Calculated properties

- NbTa2W3 (Cmmm), +2% isotropic strain within the (001) plane: PBE computed energy band gap 0.00 eV